* rubidium lutetium selenide RbLuSe2 (R-3m): DFT-r2SCAN density 5.90 g/cm³, energy above competing phases -177 meV/atom, cohesive energy 4.49 eV/atom
* tetragonal GeS2 (I-42d): r2SCAN+rVV10 density 3.25 g/cm³, energy above competing phases -118 meV/atom, cohesive energy 3.80 eV/atom [experiment: GeS2 (orthorhombic, Fdd2): density 2.94 g/cm³ (287 K); GeS2 (phase not stated): cohesive energy 3.63 eV per atom (heats of formation)]
* Na3PO3S (R3c): DFT-r2SCAN density 2.44 g/cm³, energy above competing phases 56 meV/atom, cohesive energy 4.28 eV/atom
* hafnium titanium antimonide HfTi2Sb (Cmcm): DFT-r2SCAN density 8.79 g/cm³, energy above competing phases 53 meV/atom, cohesive energy 4.97 eV/atom, states at Fermi level 0.78 per eV per atom
* magnesium titanium nitride MgTi3N4 (Cmmm): DFT-r2SCAN density 4.87 g/cm³, energy above competing phases -2 meV/atom, cohesive energy 6.13 eV/atom, states at Fermi level 0.31 per eV per atom
* lanthanum nickel arsenide LaNiAs (P63/mmc): DFT-PBEsol density 7.59 g/cm³, states at Fermi level 0.42 per eV per atom
* Se5O4 (P2): optB86b-vdW density 3.80 g/cm³, energy above competing phases 125 meV/atom
* lithium antimonide LiSb2 (P4/mmm): DFT-r2SCAN density 5.74 g/cm³, energy above competing phases 114 meV/atom, cohesive energy 2.44 eV/atom, states at Fermi level 0.38 per eV per atom
* MgHg2 intermetallic (I4/mmm): DFT-PBE density 10.34 g/cm³, energy above competing phases 14 meV/atom, cohesive energy 0.75 eV/atom, states at Fermi level 0.28 per eV per atom
* rubidium silver selenide RbAgSe4 (P212121): r2SCAN+rVV10 density 4.99 g/cm³, energy above competing phases 0 meV/atom, cohesive energy 2.92 eV/atom
* potassium strontium tantalum oxide KSrTa2O6 (P4/mmm): r2SCAN+rVV10 density 7.58 g/cm³, energy above competing phases 3 meV/atom, cohesive energy 6.80 eV/atom, states at Fermi level 0.17 per eV per atom
* Sb2PoTe2 (P-3m1): rev-vdW-DF2 density 6.85 g/cm³, states at Fermi level 0.00 per eV per atom
* PdAu2Hg intermetallic (P4/mmm): DFT-r2SCAN density 16.61 g/cm³, energy above competing phases -14 meV/atom, cohesive energy 2.98 eV/atom, states at Fermi level 0.23 per eV per atom
* VPb2O2F5 (P-1): DFT-r2SCAN density 6.81 g/cm³, energy above competing phases -22 meV/atom, cohesive energy 4.66 eV/atom
* TaIr2Zn intermetallic (I4/mmm): DFT-r2SCAN density 17.67 g/cm³, cohesive energy 6.56 eV/atom, states at Fermi level 0.255 per eV per atom
* RbCuO (Pnma): r2SCAN+rVV10 density 4.12 g/cm³, energy above competing phases 12 meV/atom, cohesive energy 3.66 eV/atom
* yttrium scandium antimonide YScSb2 (R-3m): DFT-r2SCAN density 5.67 g/cm³, energy above competing phases 10 meV/atom, cohesive energy 4.56 eV/atom, states at Fermi level 0.13 per eV per atom
* Cu2O2S (I-4): DFT-r2SCAN density 4.40 g/cm³, energy above competing phases 83 meV/atom, cohesive energy 4.00 eV/atom
* yttrium thorium phosphide YThP2 (I41/amd): DFT-PBEsol density 6.81 g/cm³, states at Fermi level 0.37 per eV per atom
* Zn2NF (P41212): r2SCAN+rVV10 density 4.95 g/cm³, energy above competing phases 3 meV/atom, cohesive energy 3.28 eV/atom
* cubic Laves phase Ir2La: DFT-r2SCAN density 15.22 g/cm³, energy above competing phases -116 meV/atom, cohesive energy 6.84 eV/atom, states at Fermi level 0.31 per eV per atom
* SrCaGa6 (Imm2): r2SCAN+rVV10 density 5.32 g/cm³, energy above competing phases 24 meV/atom, cohesive energy 3.31 eV/atom, states at Fermi level 0.27 per eV per atom
* potassium mercury oxide K2HgO2 (I4/mmm): DFT-r2SCAN density 4.87 g/cm³
* Al2CF2 (P3m1): r2SCAN+D4 density 3.25 g/cm³, energy above competing phases 502 meV/atom